{"compound": "Mg2ZnCd3SSe5", "space_group": "P3m1", "method": "DFT-PBEsol", "remark": "doubtful: it includes the strain energy of another functional's geometry", "alloy formation enthalpy from the P3m1 parent compounds Mg2Zn4SSe5 and Mg2Cd4SSe5 [meV atom⁻¹]": 19.39}